Simulation summary

At the r2SCAN level, AgPd2Pt5 in Amm2 shows a compression modulus of 219 GPa.